First-principles data

A Ga atom (bonded to 4 O; 3.88 Å from the defect) at an O vacancy holding one H (charge +1; as H on metal; the missing O was bonded to 2 Ga and 1 Zn; nearest metals Ga at 1.8 Å, Zn at 2.0 Å, Ga at 2.8 Å, Zn at 3.2 Å and In at 3.3 Å) in InGaZnO4 (amorphous) was studied in DFT (r2SCAN) (remark: such values missed their lab check; a learned potential made the glass), where its quadrupole coupling C_Q of ⁷¹Ga equals -12.4 MHz and its field-gradient asymmetry η equals 0.49.
A Ga atom (bonded to 4 O at 1.82 to 1.92 Å) in a-InGaO (In:Ga = 1:1) (defect-free, quenched sample 2) was studied in DFT (r2SCAN) (remark: such values missed their lab check; a learned potential made the glass), where its quadrupole coupling C_Q of ⁷¹Ga equals 18.0 MHz and its field-gradient asymmetry η equals 0.11.
Within DFT (r2SCAN), a Ga atom (bonded to 4 O; 2.69 Å from the defect) at interstitial H (charge +1; as a hydroxyl; nearest metals Ga at 2.4 Å, Ga at 2.5 Å, Ga at 2.6 Å, Ga at 2.6 Å and Ga at 2.7 Å) in Ga2O3 (amorphous) (remark: such values missed their lab check; a learned potential made the glass) is found to have a quadrupole coupling C_Q of ⁷¹Ga of 11.6 MHz and a field-gradient asymmetry η of 0.70.